Calculated properties

r2SCAN+rVV10 run on C9H8CuN4O3 (P-1) finished: effective density of valence states at 300 K = 4.5e+20 per cm³, distance to the next valence band of its spin = 0.16 eV, distance to the valence top of the other spin = 0.12 eV